(111) surface of platinum carrying 0.9 O per nm² on the terrace, etch step *Pt + *O → PtO(g) (the Pt is an adatom, and takes O from the terrace), cell area 1.07 nm² by RPBE//r2SCAN+rVV10 (remark: not checked against measurements; its electronic state is in doubt; the open-shell product is less sure) -> reaction energy (to the separated products) 2.32 eV, desorption energy of the gaseous product (from its lowest adsorbed form found) 3.05 eV
the gas-phase dissociative ionization e⁻ + OsBr3 → OsBr2 + Br⁺ + 2 e⁻ by B2GP-PLYP-D3(BJ)//ωB97X-D3(BJ) (remark: not checked against measurements) -> thermochemical threshold energy at 0 K 14.38 eV
tetragonal CuAl₂ (copper dialuminide) [I4/mcm], Au dopant on a Cu site by DFT (r2SCAN) -> Bader charge of Au -3.11 e, magnetic moment of Au 0.0 μB, relaxation volume 9.1 Å³, shortest Au-Cu distance 2.49 Å, shortest Au-Al distance 2.64 Å
the gas-phase dissociative electron attachment e⁻ + InMe2(CH2tBu) → InMe(CH2tBu)⁻ + CH3 by r2SCAN-D4//ωB97X-D3(BJ) (remark: not checked against measurements) -> thermochemical threshold energy at 0 K 1.15 eV
BH₂* on F-precovered Ru(0001), 11.8 F nm⁻², A = 1.02 nm² by rev-vdW-DF2 -> net Bader charge on the adsorbate 0.10 e, work function change on adsorption 0.17 eV, highest harmonic wavenumber of the adsorbate 2580 cm-1
aqueous half-reaction [Cu(NO3)(H2O)5]⁺ + e⁻ ⇌ [Cu(NO3)(H2O)3] + 2 H2O, ligand, in any protonation state: nitrate by r2SCAN-D4/SMD//B3LYP-D4 with no outer waters and a literature proton hydration energy (remark: the same calculation in ωB97M-V/SMD missed its lab check; the method's mean absolute error on like measurements is 0.26 V) -> standard reduction potential vs SHE 0.22 V
acetic acid adsorbed on Si(110), with one H on each top Si atom, not dissociated, surface concentration 0.80E14 cm-2 by HSE06-D3//r2SCAN+rVV10 (remark: not checked against measurements; at best metastable, as a reacted form is lower in r2SCAN+rVV10) -> adsorption energy (negative if bound) -0.26 eV
dissociative electron capture by gaseous MoOF₃ to give MoF₃⁻ and atomic oxygen by r2SCAN-D4//ωB97X-D3(BJ) (remark: not checked against measurements; a ground state's spin is unsure) -> thermochemical threshold energy at 0 K 5.09 eV
the gas-phase dissociative electron attachment e⁻ + ZrCpBr3 → ZrCpBr2⁻ + Br by ωB97M-V//ωB97X-D3(BJ) (remark: not checked against measurements; a ground state's spin is unsure) -> thermochemical threshold energy at 0 K 2.80 eV
amorphous In-Ga-Zn-O (In:Ga:Zn = 1:4:1), O vacancy (charge +1; the missing O was bonded to 1 In, 2 Ga and 1 Zn; nearest metals In at 2.1 Å, Ga at 2.4 Å, Zn at 2.6 Å, Ga at 2.8 Å and Zn at 3.2 Å) by hybrid DFT (HSE06) (remark: not checked against measurements; a learned potential made the glass) -> energy relative to the mean of the two neighbouring charge states (positive if this form is never stable) 0.33 eV
diamond (carbon), substitutional Cu, +1 charge state, spin-1, near-C_3v symmetry by hybrid DFT (HSE06) -> net spin on all the C atoms 1.60 electrons, net spin on all the Cu atoms 0.40 electrons
alpha-alumina, complex of an O vacancy and an interstitial H atom, charge -3, atom: Al with 1 H at 1.66 Å, 3 O at 2.00 to 2.59 Å and 4 Al at 2.50 to 2.59 Å, 1.1 Å from the defect by r2SCAN ΔSCF (remark: such values missed their lab check, which had only other elements) -> core-level Al 2p binding-energy shift (relative to the perfect crystal) -4.10 eV, initial-state part of the Al 2p shift (relative to the perfect crystal) -3.18 eV, final-state (screening) part of the Al 2p shift (relative to the perfect crystal) -0.92 eV
Cu₂O(100) model of the Cu native oxide, with 5.6 bridging OH sites per nm², bis(ethylcyclopentadienyl)ruthenium adsorbed on a full inhibitor layer of (dimethylamino)trimethylsilane (bound by SiMe3(NMe2) + H* → SiC3H9* + C2H7N; 2.8 per nm²), less one molecule per cell,, supercell area of 1.43 nm² by optB88-vdW//r2SCAN+rVV10 (remark: not checked against measurements) -> molecular adsorption energy (negative if bound) -1.07 eV
underdense amorphous InGaZnO₄ of density 5.24 g/cm³, O atom (bonded to 1 In, 1 Ga and 1 Zn; to 2 In, 1 Ga and 1 Zn without the defect; 2.91 Å from the defect) at interstitial H (charge -1; as H on metal; nearest metals Ga at 1.6 Å, Ga at 2.5 Å, In at 2.7 Å, Ga at 3.2 Å and Ga at 3.8 Å) by LAK on r2SCAN geometries (remark: such values missed their lab check; a learned potential made the glass; usually not the lowest form at this charge) -> quadrupole coupling C_Q of ¹⁷O -2.97 MHz
amorphous In-Ga-Zn-O (In:Ga:Zn = 1:1:4), O atom (neighbours Ga at 1.87 Å (which has 4 O), Ga at 2.01 Å (5 O), Zn at 2.06 Å (4 O), Zn at 2.08 Å (4 O)), undefected host, quenched structure no. 2, broadening width 1 eV, energies corrected to reproduce the experimental peak in ZnO by r2SCAN with a full core hole (remark: not checked against measurements; a learned potential made the glass) -> peak cross-section of the O K-edge absorption (1st of 2 peaks) 1.26 Mb, peak cross-section of the O K-edge absorption (2nd of 2 peaks) 1.24 Mb
clean (101̄0)-oriented AlN surface, surface N atom (bonded to 3 Al, and to Hf of the adsorbate; level with the adsorbate-free surface's top heavy atom) beside the adsorbed product of the step Hf(NMe2)4 → Hf(NMe2)3* + NMe2*, coverage = 1.08/nm2 by r2SCAN+rVV10 (remark: the product may have lower forms) -> shortest bond length N-Al 1.88 Å, longest bond length N-Al 1.90 Å, bond length N-Hf (to the adsorbate) 2.14 Å